Calculated properties

| Formula | Case | Functional | Remark | Arrhenius activation energy at 250 °C, relative to the adsorbed state [eV] | Decadic logarithm of the rate coefficient in s⁻¹ for reaction out of the adsorbed state at 250 °C |
|---|---|---|---|---|---|
| amorphous SiO2 with 4.1 OH per nm² | reaction [C4H12NSi]* + Mo(C6H6)2 → [C4H12NSi]Mo(C6H6)* + C6H6 at a full inhibitor layer of bis(dimethylamino)dimethylsilane (bound by SiMe2(NMe2)2 + H* → SiC4H12N* + C2H7N; 2.1 per nm²), 1.45 nm² cell, gas at 10 Pa | transition-state theory on HSE06-D3(BJ)//r2SCAN+rVV10 | not checked against measurements; from a constrained structure, not a true saddle; one patch of a glass that a learned potential made; the slab has a lower form; with estimated vibrations | 1.92 | -6.5 |